{"compound": "bare α-Al2O3(0001)", "system": "surface Al atom (bonded to 3 O, and to F of the adsorbate; 0.3 Å above the adsorbate-free surface's top heavy atom) beside reacted WF6 (split into F4W (on Al and O) and 2 × F (on Al)), coverage 0.73 per nm²", "method": "r2SCAN+rVV10", "remark": "other products may be lower", "Al-O bond length (min) [Å]": 1.69, "Al-O bond length (max) [Å]": 1.83, "distance from surface Al to the bonded F atom of the adsorbate [Å]": 1.74}